First-principles data

- wurtzite GaN (P63mc), Mn on Ga's site next to Si on Ga's site, charge +1, spin 2, about Cs symmetry, nucleus: Ga with 4 N at 1.94 to 1.96 Å, 3.16 Å from the atom with the most spin, mean of 2 alike: DD-PBE0 on HSE06 geometries ⁶⁹Ga quadrupole coupling constant 3.29 MHz, Voronoi spin population of the atom 0.010 electrons